DFT results

When an unsupported 8-cation-layer (011) slab cleaved from ferroelectric o-ZrO$_{2}$ (Pca21) (polar axis c, with 3 HCl taken up on each face per 38 Å² cell) is calculated with r2SCAN+rVV10 (remark: not checked against measurements; it may have no barrier to the lower form; some molecules are loosely bound and turn easily; sensitive to the arrangement of H; only metastable; the k-mesh can miss a band edge), the ionisation energy (polarization's positive face) is 6.94 eV, the ionisation energy (polarization's negative face) is 8.10 eV, the electron affinity (polarization's positive face) is 4.05 eV, the electron affinity (polarization's negative face) is 5.21 eV and the calculated band gap (counting any surface states) is 2.89 eV.
When an unsupported 6-cation-layer (001) slab cleaved from ferroelectric o-HfO$_{2}$ (Pca21) (polar axis c, at -3% biaxial strain, with 1 × (OH⁻ added on the positive face and H⁺ added on the negative face) per 25 Å² cell) is calculated with one-shot HSE06 on r2SCAN+rVV10 orbitals and geometries (remark: this method missed its lab check; sensitive to the arrangement of H; the k-mesh can miss a band edge), the ionisation energy (from the bulk band edge, polarization's positive face) is 7.49 eV and the ionisation energy (from the bulk band edge, polarization's negative face) is 8.07 eV.
We ran HSE06 on r2SCAN+rVV10 geometries on an unsupported 8-cation-layer (101) slab cleaved from ferroelectric o-Hf$_{0.5}$Zr$_{0.5}$O$_{2}$ (Pca21) (polar axis c, Hf and Zr in alternate planes, in-plane lattice relaxed, with areas as cut, bare, faces named by its polarization as cut) (remark: not checked against measurements; the film left that phase as it relaxed, and what it became depends on the search; the k-mesh can miss a band edge) and found that its ionisation energy (polarization's positive face) is 7.82 eV, its ionisation energy (polarization's negative face) is 7.63 eV, its electron affinity (polarization's positive face) is 2.52 eV, its electron affinity (polarization's negative face) is 2.33 eV and its calculated band gap (counting any surface states) is 5.30 eV.